Calculated properties

- Li3CrNp2Se6 (C2/m): r2SCAN shifted to the HSE06 gap calculated offset of the absorption onset above the band gap 0.36 eV, threshold energy for direct absorption of 10 per micrometer 1.34 eV, direct absorption coefficient at 589 nm 13 per μm, ideal solar cell efficiency for a 0.5 μm thick absorber with direct absorption only 20.3 %
- Sr2CaP2 (Ibam): r2SCAN+rVV10 electron density-of-states effective mass 0.56 m₀, effective density of states in the conduction band at 300 K 1e+19 per cm³, ΔE to next CB 0.05 eV, effective mass (holes) 0.68 m₀, hole density-of-states effective mass 0.93 m₀, effective DOS Nv (T = 300 K) 2.3e+19 per cm³
- zirconium disilicide (ZrSi2) (Cmmm): DFT (r2SCAN) L* value 78, CIELAB red-green coordinate a* 2, b* (CIELAB color) 1, metric chroma C*ab 2
- BaMg2P2 (Fddd): r2SCAN+rVV10 electron effective mass along the a axis 0.17 m₀, electron effective mass along c 0.56 m₀, b-axis electron effective mass 0.78 m₀
- Cs2TlMg2F7 (I4/mmm): DFT (r2SCAN) mean Cs Bader volume 32.0 Å3, mean Tl Bader volume 23.9 Å3, mean Mg Bader volume 4.7 Å3, mean F Bader volume 14.1 Å3
- VW4O12 (Fmmm): r2SCAN+U partial DOS of V 3d states at EF per eV and V atom 0.022, partial DOS of W 5d states at EF per eV and W atom 0.23, partial DOS of O 2p states at EF per eV and O atom 0.018
- Y10Ge3As3 (P-62m): DFT (r2SCAN) magnitude of the As quadrupole coupling constant 40.5 MHz, highest-frequency As NQR line 20.5 MHz
- ordered Na1.5Li0.5HfO3 (C2/m): DFT (r2SCAN) average QTAIM charge of Na 0.87 e, average QTAIM charge of Li 0.91 e, average QTAIM charge of Hf 2.63 e, average QTAIM charge of O -1.46 e
- CrV2Te6 (C2/m): r2SCAN+rVV10 absolute local spin moment on Cr including SOC 2.99 Bohr magnetons, absolute local spin moment on V including SOC 1.56 Bohr magnetons, absolute local spin moment on Te including SOC 0.15 Bohr magnetons, total spin magnetic moment with spin-orbit coupling 5.37 μB per formula unit
- Ra2PoBr2 (P-3m1): r2SCAN+rVV10 average volume per atom 43.9 Å³/atom
- Ca2YScTe4 (P2/m): r2SCAN+rVV10 optical absorption per unit volume of a small spherical particle in water between 400 and 700 nm 7.4 μm²/μm³, optical absorption per unit volume of a small spherical particle in water between 700 and 1350 nm 21 μm²/μm³
- LaCu2GaP (I4mm): DFT (r2SCAN) reflectance at a wavelength of 450 nm 52 %, reflectance at a wavelength of 550 nm 46 %, reflectance at a wavelength of 633 nm 45 %, reflectance at a wavelength of 650 nm 45 %
- Ti3Fe2Sn3 (P-62m): DFT (r2SCAN) average volume per atom 17.2 Å³/atom
- ErNi4Au (F-43m): DFT (r2SCAN) bare plasma frequency ωpl 3.17 eV, Fermi velocity vF (rms) 2.38 ×10⁵ m/s, ρ·λ 15.0 ×10⁻¹⁶ Ω m², spin polarization of the current -7 %
- Mn2RhGe (F-43m): DFT (r2SCAN) average volume per atom 14.0 Å³/atom
- Ti2PSe (R3m): DFT (r2SCAN) absorptive part of the interband relative permittivity at 0.5 eV 51, absorptive part of the interband relative permittivity at 0.75 eV 36, absorptive part of the interband relative permittivity at 1 eV 26, absorptive part of the interband relative permittivity at 1.25 eV 21, absorptive part of the interband relative permittivity at 1.5 eV 19, absorptive part of the interband relative permittivity at 2 eV 12
- CaLa5Sn3 (P63/mcm): DFT (r2SCAN) (remark: metallic, and in good metals electrons carry most of the heat) B/G ratio 1.83, longitudinal acoustic velocity 3.56 km s⁻¹, shear-wave speed cs 2.00 km s⁻¹, average elastic wave velocity vm 2.23 km s⁻¹, TD 208 K, κph,min 0.42 W/mK
- Cs4Pd(PO4)2 (P-1): r2SCAN shifted to the HSE06 gap threshold energy for direct absorption of 1 per micrometer 4.99 eV, calculated offset of the absorption onset above the band gap 1.03 eV, threshold energy for direct absorption of 10 per micrometer 5.54 eV, direct absorption coefficient at 589 nm 0.00 per μm, ideal solar cell efficiency for a 0.5 μm thick absorber with direct absorption only 0.0 %
- HfNbSb (Pmmn): DFT (r2SCAN) calculated energy gap 0.00 eV
- Fe2Ni7 (P-31m): DFT (r2SCAN) minimum iron–nickel bond distance d_min 2.47 Å, first-neighbor distance r(Ni–Ni) 2.47 Å
- ScZrAs (P4/nmm): DFT (r2SCAN) principal EFG component Vzz at the Sc site -3.85 ×10²¹ V/m², Sc-site field-gradient asymmetry parameter 0.00, magnitude of the Sc quadrupole coupling constant 20.5 MHz, highest-frequency Sc NQR line 4.38 MHz, principal EFG component Vzz at the Zr site -0.89 ×10²¹ V/m², Zr-site field-gradient asymmetry parameter 0.00
- C10H22O2Sn (P-1): r2SCAN+rVV10 conduction-band effective mass at 17° from [10−1] 1.8 m₀, conduction-band effective mass at 16° from [101] 3.2 m₀, electron effective mass at 2° from the normal to the ac plane 34 m₀
- Ti2VTe4 (Cm): DFT (r2SCAN) average volume per atom 25.2 Å³/atom
- MgFe2AsO4 (C2/c): hybrid DFT (HSE06) calculated minimum direct band gap 0.24 eV
- C16H20CaO12P2 (P-1): r2SCAN+rVV10 linear pressure coefficient of Eg -206 meV/GPa, calculated ∂Eg/∂(ln V) 3.57 eV, calculated change in the smallest direct energy gap per unit volumetric strain 3.57 eV, bulk modulus 17.3 GPa
- PrYbSe3 (Cmcm): r2SCAN+rVV10 mean Pr Bader volume 20.4 Å3, mean Yb Bader volume 15.1 Å3, mean Se Bader volume 32.2 Å3
- Th6As2P3S (C2/m): r2SCAN+rVV10 absorptive part of the interband relative permittivity at 3 eV 5.0, absorptive part of the interband relative permittivity at 5 eV 11
- Na6HgF8 (Fm-3m): DFT (r2SCAN) calculated energy gap 3.66 eV
- VSbSe3 (Pnma): r2SCAN+rVV10 magnitude of the Sb quadrupole coupling constant 291 MHz, highest-frequency Sb NQR line 86.3 MHz
- Pd8Ga2B (C2/m): DFT (r2SCAN) minimum palladium–boron bond distance d_min 2.09 Å, minimum palladium–gallium bond distance d_min 2.46 Å
- Sr2CaS3 (Immm): r2SCAN+rVV10 hull distance 17 meV per atom, crystal binding energy relative to isolated atoms 5.03 eV atom⁻¹, density 3.34 g cm⁻³
- CaAu4Al4 (P42/nmc): DFT (r2SCAN) width of the hyperbolic frequency range 0.00 eV, avg. Im ε_inter for λ from 800 to 2500 nm 47